Simulation summary

Ba2SnB6S12 (R-3); DFT (r2SCAN); enthalpy of formation -0.93 eV atom⁻¹